The (110) surface of PdAu2Sn2Sb2 [C2/m] (11.9 Å film) was studied in r²SCAN+SOC, where its theoretical bandgap equals 0.0 eV. The (100) surface of K2NaI3 [Immm] (4.8 Å film) was studied in DFT (r2SCAN), where its theoretical bandgap equals 4.6 eV.